DFT-r2SCAN run on Co2Pt2Zn in No. 139 finished: magnetic moment = 0.0 μB per atom
DFT-PBE run on UCuSn in P63/mmc finished: volumetric mass density = 11.51 g cm⁻³, energy relative to competing phases = 23 meV/atom, cohesive energy = 4.37 eV per atom, total density of states (TDOS) at E_F = 1.24 per eV per atom